- rhombohedral Y2ReAl3 (space group R-3m, No. 166): r2SCAN meta-GGA K0 112 GPa
- D023 HfAl3: DFT (PBEsol) K0 111 GPa
- Hf5Ge3 (space group P63/mcm): r2SCAN meta-GGA K0 141 GPa
- PbCeV2O8 (space group I-4m2): r2SCAN+U K0 113 GPa
- tetragonal La2SnO (space group P4/nmm, No. 129): r2SCAN+rVV10 K0 71 GPa
- CdGa2SiN4 (space group I-42m): r2SCAN meta-GGA K0 194 GPa
- ilmenite-type ZnSnO3 (space group R-3, No. 148): r2SCAN+rVV10 K0 176 GPa
- orthorhombic V5Cr (space group Cmmm, No. 65): r2SCAN meta-GGA K0 157 GPa
- Hf4TaRu5 (space group P4/mmm): r2SCAN meta-GGA K0 219 GPa
- tetragonal PbSn3 (space group P-4m2, No. 115): r2SCAN meta-GGA K0 38 GPa
- orthorhombic ZnZrN2 (space group Pna2_1, No. 33): r2SCAN meta-GGA K0 143 GPa
- tetragonal Nb5In (space group P4/mmm, No. 123): r2SCAN meta-GGA K0 159 GPa
- cubic MnCu4Sn (space group F-43m, No. 216): r2SCAN meta-GGA K0 126 GPa
- BiTeO4 (space group Cc): r2SCAN meta-GGA K0 81 GPa
- tetragonal Sr2Ca2As2O (space group I4/mmm, No. 139): r2SCAN+rVV10 K0 59 GPa
- orthorhombic AgPS (space group Pbcn, No. 60): r2SCAN meta-GGA K0 55 GPa
- Ce4AsS3 (space group I4/mmm): DFT (PBEsol) K0 87 GPa
- monoclinic Ag2CdSnTe2Se2 (space group C2, No. 5): r2SCAN+rVV10 K0 46 GPa
- rhombohedral HgCo15(CO3)16 (space group R-3, No. 148): r2SCAN+U K0 130 GPa
- YCu2Ga2 (space group P4/nmm): r2SCAN meta-GGA K0 105 GPa
- MgZr3O (space group Cmcm): r2SCAN meta-GGA K0 109 GPa
- V8Cr (space group I4/mmm): r2SCAN meta-GGA K0 158 GPa
- monoclinic PbAu3O6 (space group C2/m, No. 12): r2SCAN meta-GGA K0 80 GPa
- rhombohedral ZnMn3O7·3H2O (space group R-3, No. 148): r2SCAN+U+rVV10 K0 93 GPa